At the LDA on r2SCAN+rVV10 geometries level, a substrate-free Hf0.5Zr0.5O2 film with a thickness of 6 cation layers, cut parallel to the (100) plane of the polar Pca21 crystal (polar along c, Hf and Zr ordered in alternate layers, after adsorption of 2 NH3 on each face of the 26 Å² cell) (remark: not checked against measurements; the bare film is only metastable) shows an average adsorption energy E_ads per NH3 molecule, referenced to the clean slab (negative if favourable) of -1.268 eV.